| crystal | symmetry | method | calculated band gap [eV] |
|---|---|---|---|
| L12 Fe3Ge | - | DFT (PBEsol) | 0.0 |
| Tl3AsSe2S | Cm | HSE06@PBE | 1.2 |